Computed values

With ωB97M-V/SMD//B3LYP-D4, we obtain for the aqueous-phase reaction between SiF(OSiH3)3 and H2O2 forming SiF(OOH)(OSiH3)2 and SiH3(OH) (solutes in molecular (undissociated) form, 1 M in pure water, implicit solvation only) (remark: checked against only a few measurements) a Gibbs energy of reaction at 25 °C of 34.8 kJ/mol and an electronic energy of reaction of 36.2 kJ/mol.